First-principles data

| Compound | Space group | System | Method | Result |
|---|---|---|---|---|
| ZnSnSb2 | I-42d, #122 | uniaxial strain ε = +3% along [100] | r2SCAN+SOC | mean atomic volume 31.9 Å3/atom |
| TaTiMoPd | P4mm, #99 | +3% [100]/[001] shear strain | PBEsol+DMFT | maximum long-time d-shell magnetic moment in the paramagnetic phase 0.108 μB; largest instantaneous d-shell magnetic moment 1.699 μB; mass enhancement m*/m 1.083 |
| AgBGeS4 | I-4, #82 | - | r²SCAN | directional harmonic mean hole mass ⟨1/mh*⟩⁻¹ 2.164 m₀; median optical excitation energy 5.732 eV |
| Mg2Zn4Se5Te | Cm, #8 | biaxially strained by +1% in the (100) plane | GGA-PBEsol | electron effective mass 0.11 m₀ |